DFT results

Mn2YbGe2 (I4/mmm, tetragonal) by PBEsol (remark: doubtful) => near-Fermi-level density of states (DOS, window half-width ≈ 0.2 eV) 1.403 states/eV per atom
TiIrPdCu (F-43m), (110) surface, 10.7 Å film by TASK => near-Fermi-level density of states (DOS, window half-width ≈ 0.2 eV) 0.388 states/eV per atom
In4PAs3 (R-3m), (11-20) surface, 7.9 Å film by HSE06 => near-Fermi-level density of states (DOS, window half-width ≈ 0.2 eV) 0.265 states/eV per atom
Zr3Ta2C5 (C2/m), (100) surface, 18.7 Å film by r²SCAN => near-Fermi-level density of states (DOS, window half-width ≈ 0.2 eV) 0.356 states/eV per atom
SnGa2Ca (Pnma, orthorhombic), (100) face, 10.7 Å thick film by HSE06 (remark: doubtful) => near-Fermi-level density of states (DOS, window half-width ≈ 0.2 eV) 0.269 states/eV per atom
InPt2Pu2 (P4/mbm, tetragonal) by HSE06 (remark: not the ground state) => near-Fermi-level density of states (DOS, window half-width ≈ 0.2 eV) 0.518 states/eV per atom, electron spin polarization in an energy window around E_F 15.66 %, largest atomic spin magnetic moment 4.739 Bohr magnetons
PdHf2Si2 (C2/m, monoclinic), (100) face, 17.9 Å thick film by AM05 => near-Fermi-level density of states (DOS, window half-width ≈ 0.2 eV) 0.464 states/eV per atom
NiIrTiSc (F-43m, cubic), (110) face, 8.8 Å thick film by PBEsol => near-Fermi-level density of states (DOS, window half-width ≈ 0.2 eV) 0.822 states/eV per atom